DFT results

| Compound | Space group | Case | Functional | Remark | Surface energy σ [J/m²] |
|---|---|---|---|---|---|
| TiAgIn | C2/m | (001) surface, 9.6 Å film | HSE06 hybrid DFT | doubtful: it includes the strain energy of another functional's geometry | 1.08 |
| L10 CoNi(110) surface | - | 8.6 Å thick | EAM (force field) | - | 2.76 |
| MoNb₈V₂(100) surface | C2/m | 7.5 Å thick | DFT (PBEsol) | - | 2.77 |
| Nb₂Ru(101̄0) surface | P3̄m1 | 7.8 Å thick | DFT (PBEsol) | - | 2.85 |